Q: What does PBEsol give for the band of the antisymmetric Ti-O stretch of O bonded to three Ru and Ti (mixed with the Ru-O stretch of O bonded to three Ru and Ti; one mode per cell) at the reacting site after the step TiCl4 → TiCl3* + Cl* on Ru(0001) with hcp-site O at one-quarter-monolayer coverage in a (2×2) arrangement (cell area 1.0 nm²) (remark: the product may have lower forms)?
A: The mean bond distance of the stretching bonds is 1.883 Å.

Task: estimate the PBEsol ΔSCF on r2SCAN+rVV10 geometries result for a C atom (bonded to H and 2 C, and to Pt of the surface; one of 3 alike) of intact adsorbed pyridine on uncovered (111) face of platinum (at a coverage of 0.94/nm²) (remark: not checked against measurements).
Answer: core-level C 1s binding-energy shift (relative to C bonded to H and 2 C in gaseous pyridine, a mean over 3 such atoms, after adding the adsorbate-free surface's work function) -0.64 eV

Task: estimate the r2SCAN with semicore states result for an O atom (bonded to 3 In at 2.07 to 2.09 Å) in In-Ga-O in the amorphous phase (In:Ga at. ratio 2:1) (no defects, quench #6) (remark: such values missed their lab check; a learned potential made the glass).
Answer: electric quadrupole coupling constant C_Q of the O-17 nucleus 4.46 MHz

Q: What does LAK on r2SCAN geometries give for a Ga atom (bonded to 5 O at 1.85 to 2.05 Å) in In-Ga-O in the amorphous phase (In:Ga at. ratio 3:1) (no defects, quench #5) (remark: such values missed their lab check; a learned potential made the glass; the sign means little, as η is near 1)?
A: The C_Q(⁷¹Ga) is 6.2 MHz.